First-principles data

Task: estimate the GGA-PBEsol result for neutral Cr_{Te} (next to 2 Cr and 1 V) in InCr3VTe8 (R3m) (26-atom host supercell).
Answer: density of states within about 0.4 eV of the Fermi level 0.405 states/eV per atom, spin polarisation near the Fermi level 61.42 %, net spin moment of the cell 27.46 μB and largest spin moment on one atom 4.043 μB